DFT results

Calculations on SnSiO4 [Cmmm] (-1% uniaxial strain along [001]) with GGA-PBEsol yield an energy relative to the unstrained cell of 1.224 meV/atom and a uniaxial stress, positive in tension of -3.840 GPa.

Calculations on In2GaAlO6 [Cm] (-3% biaxial strain in the (001) plane) with MACE-MPA-0+D3(BJ) (machine-learned potential) yield an energy relative to the unstrained cell of 13.74 meV/atom and a mean in-plane stress, positive in tension of -6.327 GPa.

With MACE-MPA-0 (machine-learned potential), we obtain for LuNi5 [P6/mmm, no. 191] (+2.4% biaxial strain in the (11-20) plane) an energy relative to the unstrained cell of 13.13 meV/atom and a mean in-plane stress, positive in tension of 6.346 GPa.

Calculations on Co2NiRuSi8 [Pmmm, no. 47] (+3.6% shear strain between [010] and [100]) with GFN1-xTB (tight binding) (remark: doubtful: it relaxed to a cell whose proportions differ from the given one's by over 8%) yield an energy relative to the unstrained cell of 2.615 meV/atom and a shear stress of 1.551 GPa.

With MACE-MPA-0 (machine-learned potential), we obtain for In2Ga2P3Sb [Amm2] (-1.6% uniaxial strain along [100]) an energy relative to the unstrained cell of 1.604 meV/atom and a uniaxial stress, positive in tension of -1.245 GPa.

Calculations on TiMoSi4 [Amm2] (+1.2% biaxial strain in the (100) plane) with SevenNet-l3i5 (machine-learned potential) yield an energy relative to the unstrained cell of 1.640 meV/atom and a mean in-plane stress, positive in tension of 1.565 GPa.

With CHGNet 0.3.0 (machine-learned potential), we obtain for a sheet of GeSb2Te4 (+3% biaxial strain in its plane) an energy relative to the unstrained cell of 3.627 meV/atom and a mean in-plane stress, positive in tension of 0.707 N/m.

With r2SCAN meta-GGA, we obtain for SSe3Sn6Te2 [C2/m, no. 12] (+2.4% biaxial strain in the (001) plane, other dimensions held) an energy relative to the unstrained cell of 10.65 meV/atom and a mean in-plane stress, positive in tension of 2.366 GPa.